[LDA (VWN)] CdI2-type HfTe2: density of electronic states g(E) within roughly 0.2 eV on either side of the Fermi level = 0.287 states/eV per atom, ⟨vF⟩ = 4.265 10⁵ m/s
[r2SCAN+rVV10] Hf2SnSe6 (C2/m, no. 12): ρ = 6.671 g/cm3, mean distance to the closest neighbouring atom = 2.658 Å, lattice parameter along the a axis = 16.86 Å, lattice parameter b = 3.772 Å, c = 7.678 Å, β (conventional cell) = 104.6 °